Relaxed structures from a DFT study of the etch step CF4(g) → CF3 (on 1 Mg and 1 O) + F (on 1 Mg), with the surface's Mg-O parted (CF4 breaking its C-F bond) on bare MgO(100)

They can include metastable forms, forms that only their symmetry keeps from distorting, and reference structures, such as a clean host or a free molecule. Many lattices were held, and may come from another functional. Learned potentials proposed many of the starting structures, and made any amorphous part.

A slab (1 C, 4 F, 48 Mg and 48 O atoms), relaxed in r2SCAN+rVV10 with the first 32 atoms held:
101
Lattice="11.8655 0 0 0 11.8655 0 0 0 22.5" pbc="T T F"
O 1.464 1.476 6
O 4.431 1.476 6
O 7.397 1.476 6
O 10.364 1.476 6
Mg 2.948 2.96 6.04
Mg 5.915 2.96 6.04
Mg 8.881 2.96 6.04
Mg 11.847 2.96 6.04
O 1.464 4.442 6
O 4.431 4.442 6
O 7.397 4.442 6
O 10.364 4.442 6
Mg 2.948 5.926 6.04
Mg 5.915 5.926 6.04
Mg 8.881 5.926 6.04
Mg 11.847 5.926 6.04
O 1.464 7.408 6
O 4.431 7.408 6
O 7.397 7.408 6
O 10.364 7.408 6
Mg 2.948 8.892 6.04
Mg 5.915 8.892 6.04
Mg 8.881 8.892 6.04
Mg 11.847 8.892 6.04
O 1.464 10.375 6
O 4.431 10.375 6
O 7.397 10.375 6
O 10.364 10.375 6
Mg 2.948 11.859 6.04
Mg 5.915 11.859 6.04
Mg 8.881 11.859 6.04
Mg 11.847 11.859 6.04
Mg 1.465 1.475 8.117
Mg 4.43 1.475 8.116
Mg 7.398 1.477 8.115
Mg 10.364 1.475 8.115
O 2.948 2.959 8.115
O 5.914 2.959 8.115
O 8.881 2.959 8.115
O 11.847 2.959 8.115
Mg 1.465 4.441 8.114
Mg 4.431 4.443 8.115
Mg 7.397 4.442 8.115
Mg 10.364 4.443 8.115
O 2.948 5.925 8.115
O 5.915 5.926 8.115
O 8.88 5.925 8.115
O 11.847 5.925 8.114
Mg 1.465 7.409 8.113
Mg 4.431 7.408 8.114
Mg 7.397 7.41 8.115
Mg 10.363 7.408 8.114
O 2.949 8.89 8.112
O 5.914 8.892 8.114
O 8.881 8.892 8.115
O 11.845 8.89 8.112
Mg 1.465 10.374 8.115
Mg 4.431 10.377 8.115
Mg 7.397 10.374 8.115
Mg 10.364 10.376 8.115
O 2.948 11.858 8.116
O 5.915 11.858 8.115
O 8.88 11.858 8.115
O 11.846 11.858 8.115
O 1.464 1.475 10.233
O 4.432 1.477 10.232
O 7.398 1.476 10.231
O 10.364 1.476 10.232
Mg 2.947 2.959 10.186
Mg 5.915 2.959 10.188
Mg 8.88 2.959 10.188
Mg 11.848 2.959 10.187
O 1.465 4.441 10.232
O 4.431 4.442 10.232
O 7.398 4.443 10.231
O 10.364 4.442 10.231
Mg 2.949 5.926 10.188
Mg 5.914 5.926 10.188
Mg 8.882 5.926 10.188
Mg 11.847 5.925 10.188
O 1.465 7.406 10.23
O 4.431 7.409 10.23
O 7.397 7.408 10.231
O 10.364 7.409 10.23
Mg 2.946 8.891 10.183
Mg 5.914 8.892 10.187
Mg 8.88 8.892 10.188
Mg 11.849 8.892 10.184
O 1.464 10.369 10.22
O 4.432 10.373 10.23
O 7.397 10.376 10.231
O 10.363 10.374 10.232
Mg 2.951 11.855 10.196
Mg 5.913 11.858 10.188
Mg 8.881 11.859 10.188
Mg 11.845 11.855 10.192
F 2.655 11.818 12.726
F 0.479 11.831 12.835
C 1.599 0.394 13.409
F 1.611 1.712 13.437
F 1.661 11.782 14.64

A slab (1 C, 4 F, 48 Mg and 48 O atoms), relaxed in r2SCAN+rVV10 with the first 32 atoms held:
101
Lattice="11.8655 0 0 0 11.8655 0 0 0 22.5" pbc="T T F"
O 1.464 1.476 6
O 4.431 1.476 6
O 7.397 1.476 6
O 10.364 1.476 6
Mg 2.948 2.96 6.04
Mg 5.915 2.96 6.04
Mg 8.881 2.96 6.04
Mg 11.847 2.96 6.04
O 1.464 4.442 6
O 4.431 4.442 6
O 7.397 4.442 6
O 10.364 4.442 6
Mg 2.948 5.926 6.04
Mg 5.915 5.926 6.04
Mg 8.881 5.926 6.04
Mg 11.847 5.926 6.04
O 1.464 7.408 6
O 4.431 7.408 6
O 7.397 7.408 6
O 10.364 7.408 6
Mg 2.948 8.892 6.04
Mg 5.915 8.892 6.04
Mg 8.881 8.892 6.04
Mg 11.847 8.892 6.04
O 1.464 10.375 6
O 4.431 10.375 6
O 7.397 10.375 6
O 10.364 10.375 6
Mg 2.948 11.859 6.04
Mg 5.915 11.859 6.04
Mg 8.881 11.859 6.04
Mg 11.847 11.859 6.04
Mg 1.465 1.477 8.115
Mg 4.431 1.475 8.116
Mg 7.397 1.476 8.115
Mg 10.364 1.475 8.115
O 2.947 2.96 8.114
O 5.914 2.96 8.114
O 8.881 2.959 8.115
O 11.846 2.959 8.115
Mg 1.464 4.442 8.115
Mg 4.431 4.443 8.114
Mg 7.397 4.441 8.114
Mg 10.364 4.443 8.115
O 2.948 5.926 8.115
O 5.914 5.925 8.115
O 8.88 5.925 8.115
O 11.847 5.925 8.115
Mg 1.465 7.41 8.114
Mg 4.431 7.408 8.114
Mg 7.398 7.41 8.114
Mg 10.364 7.408 8.115
O 2.948 8.891 8.114
O 5.914 8.891 8.113
O 8.882 8.891 8.114
O 11.847 8.892 8.115
Mg 1.465 10.375 8.114
Mg 4.432 10.377 8.117
Mg 7.397 10.374 8.116
Mg 10.364 10.376 8.115
O 2.947 11.858 8.114
O 5.915 11.859 8.116
O 8.881 11.858 8.115
O 11.847 11.858 8.115
O 1.464 1.475 10.232
O 4.429 1.478 10.228
O 7.398 1.476 10.231
O 10.364 1.476 10.231
Mg 2.947 2.959 10.187
Mg 5.914 2.958 10.187
Mg 8.879 2.958 10.188
Mg 11.848 2.959 10.188
O 1.465 4.443 10.231
O 4.431 4.442 10.231
O 7.397 4.442 10.23
O 10.364 4.442 10.231
Mg 2.949 5.926 10.188
Mg 5.914 5.923 10.186
Mg 8.882 5.925 10.188
Mg 11.846 5.925 10.188
O 1.465 7.408 10.231
O 4.431 7.409 10.231
O 7.397 7.407 10.231
O 10.364 7.409 10.231
Mg 2.947 8.892 10.184
Mg 5.916 8.89 10.186
Mg 8.88 8.892 10.186
Mg 11.848 8.892 10.188
O 1.465 10.375 10.232
O 4.431 10.374 10.225
O 7.4 10.372 10.229
O 10.365 10.375 10.231
Mg 2.948 11.859 10.189
Mg 5.916 11.86 10.195
Mg 8.882 11.858 10.187
Mg 11.846 11.858 10.188
F 5.741 11.739 12.701
F 3.609 11.434 13
F 4.981 9.763 13.185
C 4.82 11.059 13.387
F 4.969 11.327 14.673

A slab (1 C, 4 F, 48 Mg and 48 O atoms), relaxed in r2SCAN+rVV10 with the first 32 atoms held:
101
Lattice="11.8655 0 0 0 11.8655 0 0 0 22.5" pbc="T T F"
O 1.464 1.476 6
O 4.431 1.476 6
O 7.397 1.476 6
O 10.364 1.476 6
Mg 2.948 2.96 6.04
Mg 5.915 2.96 6.04
Mg 8.881 2.96 6.04
Mg 11.847 2.96 6.04
O 1.464 4.442 6
O 4.431 4.442 6
O 7.397 4.442 6
O 10.364 4.442 6
Mg 2.948 5.926 6.04
Mg 5.915 5.926 6.04
Mg 8.881 5.926 6.04
Mg 11.847 5.926 6.04
O 1.464 7.408 6
O 4.431 7.408 6
O 7.397 7.408 6
O 10.364 7.408 6
Mg 2.948 8.892 6.04
Mg 5.915 8.892 6.04
Mg 8.881 8.892 6.04
Mg 11.847 8.892 6.04
O 1.464 10.375 6
O 4.431 10.375 6
O 7.397 10.375 6
O 10.364 10.375 6
Mg 2.948 11.859 6.04
Mg 5.915 11.859 6.04
Mg 8.881 11.859 6.04
Mg 11.847 11.859 6.04
Mg 1.435 1.463 7.996
O 0.011 0.02 8.127
Mg 10.362 1.443 8.14
Mg 4.436 1.471 8.14
Mg 7.429 1.452 8.136
O 0.022 2.952 8.136
O 5.905 2.954 8.125
O 8.875 2.97 8.103
Mg 1.464 4.44 8.127
Mg 7.401 4.441 8.11
Mg 4.45 4.454 8.109
Mg 10.348 4.452 8.1
O 2.952 5.917 8.116
O 5.913 5.927 8.108
O 8.876 5.925 8.102
O 11.852 5.917 8.109
Mg 1.464 7.415 8.103
Mg 4.437 7.413 8.117
Mg 7.399 7.415 8.103
Mg 10.357 7.414 8.106
O 2.946 8.904 8.127
O 5.912 8.893 8.117
O 8.864 8.873 8.092
O 11.864 8.879 8.098
Mg 4.446 10.361 8.116
Mg 7.429 10.389 8.141
Mg 10.353 10.391 8.114
O 5.904 11.857 8.129
O 8.879 11.858 8.105
O 2.915 0.022 8.172
O 2.923 2.926 8.168
Mg 1.425 10.396 8.161
O 10.403 1.568 10.131
O 10.344 10.243 10.096
O 4.394 1.469 10.246
Mg 5.953 2.961 10.199
Mg 8.873 2.953 10.179
Mg 3.075 3.074 10.236
Mg 11.716 3.076 10.205
O 1.469 4.409 10.224
O 7.399 4.444 10.22
O 4.466 4.473 10.228
O 10.338 4.488 10.212
Mg 2.953 5.949 10.186
Mg 5.931 5.937 10.186
Mg 8.876 5.933 10.18
Mg 11.835 5.947 10.18
O 1.466 7.4 10.221
O 4.43 7.408 10.23
O 7.396 7.402 10.219
O 10.364 7.383 10.211
Mg 2.942 8.872 10.201
Mg 5.93 8.887 10.198
Mg 8.88 8.877 10.174
Mg 11.826 8.865 10.167
O 4.447 10.351 10.238
Mg 3.027 11.746 10.224
Mg 5.954 11.848 10.204
O 7.396 1.478 10.262
O 1.451 10.405 10.29
O 7.396 10.367 10.261
Mg 8.932 11.842 10.503
Mg 11.558 11.725 10.578
O 1.47 1.452 10.851
C 1.485 1.813 12.103
F 10.231 11.811 12.08
F 0.398 2.581 12.43
F 2.583 2.62 12.384
F 1.535 0.806 12.98

A slab (1 C, 4 F, 48 Mg and 48 O atoms), relaxed in r2SCAN+rVV10 with the first 32 atoms held:
101
Lattice="11.8655 0 0 0 11.8655 0 0 0 22.5" pbc="T T F"
O 1.464 1.476 6
O 4.431 1.476 6
O 7.397 1.476 6
O 10.364 1.476 6
Mg 2.948 2.96 6.04
Mg 5.915 2.96 6.04
Mg 8.881 2.96 6.04
Mg 11.847 2.96 6.04
O 1.464 4.442 6
O 4.431 4.442 6
O 7.397 4.442 6
O 10.364 4.442 6
Mg 2.948 5.926 6.04
Mg 5.915 5.926 6.04
Mg 8.881 5.926 6.04
Mg 11.847 5.926 6.04
O 1.464 7.408 6
O 4.431 7.408 6
O 7.397 7.408 6
O 10.364 7.408 6
Mg 2.948 8.892 6.04
Mg 5.915 8.892 6.04
Mg 8.881 8.892 6.04
Mg 11.847 8.892 6.04
O 1.464 10.375 6
O 4.431 10.375 6
O 7.397 10.375 6
O 10.364 10.375 6
Mg 2.948 11.859 6.04
Mg 5.915 11.859 6.04
Mg 8.881 11.859 6.04
Mg 11.847 11.859 6.04
Mg 1.465 1.475 8.116
Mg 4.431 1.475 8.116
Mg 7.397 1.477 8.115
Mg 10.364 1.475 8.114
O 2.949 2.96 8.114
O 5.914 2.959 8.115
O 8.881 2.959 8.115
O 11.846 2.96 8.114
Mg 1.465 4.442 8.114
Mg 4.431 4.443 8.114
Mg 7.397 4.441 8.115
Mg 10.364 4.443 8.114
O 2.947 5.925 8.115
O 5.914 5.925 8.114
O 8.88 5.926 8.114
O 11.847 5.925 8.114
Mg 1.465 7.409 8.114
Mg 4.431 7.408 8.114
Mg 7.397 7.41 8.115
Mg 10.364 7.408 8.115
O 2.949 8.891 8.113
O 5.914 8.892 8.114
O 8.881 8.892 8.114
O 11.845 8.891 8.113
Mg 1.465 10.375 8.115
Mg 4.431 10.376 8.115
Mg 7.397 10.374 8.115
Mg 10.364 10.376 8.114
O 2.949 11.858 8.116
O 5.915 11.858 8.115
O 8.88 11.858 8.115
O 11.846 11.858 8.114
O 1.465 1.476 10.225
O 4.432 1.477 10.232
O 7.398 1.475 10.231
O 10.364 1.477 10.232
Mg 2.947 2.959 10.185
Mg 5.914 2.959 10.19
Mg 8.88 2.959 10.188
Mg 11.848 2.96 10.183
O 1.464 4.442 10.231
O 4.431 4.442 10.231
O 7.397 4.443 10.231
O 10.363 4.442 10.23
Mg 2.948 5.925 10.189
Mg 5.913 5.926 10.188
Mg 8.881 5.926 10.187
Mg 11.846 5.925 10.188
O 1.464 7.407 10.23
O 4.431 7.409 10.23
O 7.397 7.408 10.23
O 10.364 7.409 10.23
Mg 2.946 8.891 10.184
Mg 5.914 8.893 10.187
Mg 8.88 8.892 10.188
Mg 11.849 8.893 10.186
O 1.463 10.371 10.224
O 4.432 10.373 10.23
O 7.398 10.375 10.231
O 10.363 10.374 10.231
Mg 2.951 11.856 10.195
Mg 5.913 11.858 10.187
Mg 8.881 11.859 10.188
Mg 11.845 11.857 10.19
F 2.716 0.033 12.686
F 0.561 0.251 12.909
F 1.869 1.946 13.261
C 1.743 0.637 13.372
F 1.845 0.288 14.644

A slab (1 C, 4 F, 48 Mg and 48 O atoms), relaxed in r2SCAN+rVV10 with the first 32 atoms held:
101
Lattice="11.8655 0 0 0 11.8655 0 0 0 22.5" pbc="T T F"
O 1.464 1.476 6
O 4.431 1.476 6
O 7.397 1.476 6
O 10.364 1.476 6
Mg 2.948 2.96 6.04
Mg 5.915 2.96 6.04
Mg 8.881 2.96 6.04
Mg 11.847 2.96 6.04
O 1.464 4.442 6
O 4.431 4.442 6
O 7.397 4.442 6
O 10.364 4.442 6
Mg 2.948 5.926 6.04
Mg 5.915 5.926 6.04
Mg 8.881 5.926 6.04
Mg 11.847 5.926 6.04
O 1.464 7.408 6
O 4.431 7.408 6
O 7.397 7.408 6
O 10.364 7.408 6
Mg 2.948 8.892 6.04
Mg 5.915 8.892 6.04
Mg 8.881 8.892 6.04
Mg 11.847 8.892 6.04
O 1.464 10.375 6
O 4.431 10.375 6
O 7.397 10.375 6
O 10.364 10.375 6
Mg 2.948 11.859 6.04
Mg 5.915 11.859 6.04
Mg 8.881 11.859 6.04
Mg 11.847 11.859 6.04
Mg 1.448 1.459 8
O 0.011 0.021 8.132
Mg 4.432 1.471 8.135
Mg 7.406 1.473 8.11
O 5.907 2.96 8.113
O 8.885 2.963 8.111
Mg 1.461 4.442 8.135
Mg 7.401 4.444 8.113
Mg 4.447 4.459 8.107
Mg 10.352 4.451 8.111
O 2.948 5.918 8.113
O 5.917 5.928 8.105
O 8.878 5.924 8.108
O 11.846 5.917 8.11
Mg 1.461 7.417 8.11
Mg 4.434 7.412 8.113
Mg 7.4 7.412 8.106
Mg 10.36 7.415 8.114
O 2.953 8.895 8.111
O 5.913 8.889 8.108
O 8.871 8.882 8.098
O 11.85 8.889 8.112
Mg 4.44 10.363 8.111
Mg 7.405 10.371 8.114
Mg 10.371 10.383 8.126
O 5.907 11.856 8.11
O 8.878 11.861 8.112
O 2.923 0.024 8.16
Mg 10.379 1.451 8.155
O 0.014 2.934 8.16
O 2.921 2.931 8.161
Mg 1.441 10.389 8.154
O 4.418 1.466 10.219
O 7.393 1.475 10.22
O 10.368 1.502 10.214
Mg 5.942 2.959 10.188
Mg 8.864 2.954 10.192
Mg 11.734 3.043 10.238
Mg 3.07 3.081 10.229
O 1.455 4.428 10.22
O 7.399 4.442 10.221
O 4.467 4.477 10.21
O 10.34 4.468 10.224
Mg 5.926 5.937 10.185
Mg 8.878 5.933 10.189
Mg 11.841 5.947 10.187
Mg 2.949 5.951 10.188
O 1.465 7.403 10.22
O 4.431 7.409 10.221
O 7.396 7.406 10.22
O 10.363 7.398 10.218
Mg 2.943 8.875 10.192
Mg 5.924 8.888 10.189
Mg 8.875 8.886 10.184
Mg 11.837 8.889 10.209
O 10.306 10.316 10.159
O 1.492 10.379 10.214
O 4.458 10.351 10.224
O 7.388 10.373 10.218
Mg 3.033 11.744 10.239
Mg 8.879 11.847 10.209
Mg 5.937 11.851 10.187
Mg 11.689 11.699 10.594
O 1.53 1.543 10.82
C 1.741 1.745 12.106
F 2.743 2.746 12.272
F 11.625 11.631 12.411
F 2.247 0.689 12.745
F 0.691 2.242 12.76

A slab (1 C, 4 F, 48 Mg and 48 O atoms), relaxed in r2SCAN+rVV10 with the first 32 atoms held:
101
Lattice="11.8655 0 0 0 11.8655 0 0 0 22.5" pbc="T T F"
O 1.464 1.476 6
O 4.431 1.476 6
O 7.397 1.476 6
O 10.364 1.476 6
Mg 2.948 2.96 6.04
Mg 5.915 2.96 6.04
Mg 8.881 2.96 6.04
Mg 11.847 2.96 6.04
O 1.464 4.442 6
O 4.431 4.442 6
O 7.397 4.442 6
O 10.364 4.442 6
Mg 2.948 5.926 6.04
Mg 5.915 5.926 6.04
Mg 8.881 5.926 6.04
Mg 11.847 5.926 6.04
O 1.464 7.408 6
O 4.431 7.408 6
O 7.397 7.408 6
O 10.364 7.408 6
Mg 2.948 8.892 6.04
Mg 5.915 8.892 6.04
Mg 8.881 8.892 6.04
Mg 11.847 8.892 6.04
O 1.464 10.375 6
O 4.431 10.375 6
O 7.397 10.375 6
O 10.364 10.375 6
Mg 2.948 11.859 6.04
Mg 5.915 11.859 6.04
Mg 8.881 11.859 6.04
Mg 11.847 11.859 6.04
Mg 1.464 1.476 8.115
Mg 4.431 1.475 8.115
Mg 7.398 1.476 8.116
Mg 10.364 1.474 8.117
O 2.948 2.959 8.115
O 5.914 2.959 8.115
O 8.881 2.959 8.114
O 11.847 2.96 8.114
Mg 1.465 4.442 8.114
Mg 4.431 4.443 8.115
Mg 7.397 4.442 8.114
Mg 10.364 4.443 8.114
O 2.948 5.925 8.115
O 5.914 5.925 8.115
O 8.88 5.925 8.115
O 11.847 5.925 8.115
Mg 1.465 7.41 8.114
Mg 4.431 7.408 8.115
Mg 7.397 7.41 8.114
Mg 10.364 7.408 8.114
O 2.949 8.892 8.115
O 5.914 8.892 8.115
O 8.88 8.89 8.113
O 11.848 8.89 8.113
Mg 1.464 10.375 8.115
Mg 4.431 10.376 8.115
Mg 7.398 10.375 8.115
Mg 10.364 10.376 8.116
O 2.948 11.858 8.115
O 5.914 11.858 8.115
O 8.879 11.858 8.116
O 11.848 11.858 8.116
O 1.465 1.477 10.231
O 4.431 1.476 10.231
O 7.397 1.476 10.232
O 10.364 1.477 10.231
Mg 2.946 2.959 10.188
Mg 5.915 2.959 10.188
Mg 8.88 2.959 10.186
Mg 11.848 2.96 10.185
O 1.464 4.443 10.231
O 4.431 4.442 10.231
O 7.397 4.443 10.231
O 10.364 4.441 10.232
Mg 2.948 5.926 10.188
Mg 5.913 5.926 10.188
Mg 8.881 5.925 10.188
Mg 11.846 5.925 10.188
O 1.464 7.408 10.231
O 4.431 7.409 10.231
O 7.397 7.408 10.231
O 10.364 7.407 10.231
Mg 2.946 8.892 10.188
Mg 5.915 8.892 10.188
Mg 8.881 8.891 10.185
Mg 11.847 8.892 10.185
O 1.466 10.374 10.231
O 4.431 10.375 10.231
O 7.397 10.375 10.232
O 10.364 10.369 10.221
Mg 2.949 11.859 10.188
Mg 5.914 11.858 10.188
Mg 8.88 11.856 10.193
Mg 11.849 11.855 10.195
F 11.549 11.862 12.71
F 9.372 0.002 12.808
C 10.488 0.447 13.379
F 10.492 1.766 13.385
F 10.546 11.859 14.619

A slab (1 C, 4 F, 48 Mg and 48 O atoms), relaxed in r2SCAN+rVV10 with the first 32 atoms held:
101
Lattice="11.8655 0 0 0 11.8655 0 0 0 22.5" pbc="T T F"
O 1.464 1.476 6
O 4.431 1.476 6
O 7.397 1.476 6
O 10.364 1.476 6
Mg 2.948 2.96 6.04
Mg 5.915 2.96 6.04
Mg 8.881 2.96 6.04
Mg 11.847 2.96 6.04
O 1.464 4.442 6
O 4.431 4.442 6
O 7.397 4.442 6
O 10.364 4.442 6
Mg 2.948 5.926 6.04
Mg 5.915 5.926 6.04
Mg 8.881 5.926 6.04
Mg 11.847 5.926 6.04
O 1.464 7.408 6
O 4.431 7.408 6
O 7.397 7.408 6
O 10.364 7.408 6
Mg 2.948 8.892 6.04
Mg 5.915 8.892 6.04
Mg 8.881 8.892 6.04
Mg 11.847 8.892 6.04
O 1.464 10.375 6
O 4.431 10.375 6
O 7.397 10.375 6
O 10.364 10.375 6
Mg 2.948 11.859 6.04
Mg 5.915 11.859 6.04
Mg 8.881 11.859 6.04
Mg 11.847 11.859 6.04
Mg 1.465 1.477 8.116
Mg 4.43 1.474 8.117
Mg 7.398 1.477 8.114
Mg 10.364 1.475 8.115
O 2.948 2.96 8.114
O 5.914 2.959 8.114
O 8.881 2.959 8.115
O 11.846 2.96 8.114
Mg 1.465 4.441 8.115
Mg 4.431 4.443 8.115
Mg 7.397 4.442 8.114
Mg 10.364 4.443 8.114
O 2.948 5.925 8.115
O 5.915 5.925 8.115
O 8.88 5.926 8.115
O 11.847 5.926 8.115
Mg 1.465 7.41 8.115
Mg 4.431 7.408 8.114
Mg 7.398 7.41 8.115
Mg 10.364 7.408 8.115
O 2.948 8.891 8.115
O 5.915 8.891 8.114
O 8.881 8.892 8.115
O 11.846 8.891 8.115
Mg 1.465 10.375 8.116
Mg 4.431 10.376 8.116
Mg 7.397 10.374 8.114
Mg 10.364 10.376 8.115
O 2.947 11.857 8.116
O 5.915 11.858 8.114
O 8.88 11.858 8.115
O 11.846 11.858 8.115
O 1.462 1.478 10.226
O 4.432 1.476 10.227
O 7.397 1.476 10.232
O 10.363 1.477 10.231
Mg 2.946 2.959 10.189
Mg 5.915 2.959 10.185
Mg 8.88 2.959 10.188
Mg 11.848 2.959 10.186
O 1.465 4.443 10.232
O 4.431 4.441 10.232
O 7.397 4.443 10.231
O 10.364 4.442 10.231
Mg 2.949 5.925 10.188
Mg 5.913 5.925 10.188
Mg 8.882 5.926 10.188
Mg 11.846 5.926 10.188
O 1.465 7.408 10.232
O 4.431 7.407 10.231
O 7.397 7.408 10.231
O 10.364 7.409 10.231
Mg 2.948 8.891 10.187
Mg 5.915 8.892 10.187
Mg 8.88 8.892 10.188
Mg 11.849 8.893 10.189
O 1.464 10.374 10.232
O 4.434 10.372 10.228
O 7.398 10.376 10.232
O 10.363 10.375 10.232
Mg 2.946 11.855 10.196
Mg 5.914 11.857 10.186
Mg 8.88 11.859 10.189
Mg 11.846 11.859 10.189
F 3.019 0.13 12.665
F 3.309 2.261 12.992
F 4.971 0.89 13.236
C 3.668 1.048 13.386
F 3.346 0.888 14.658
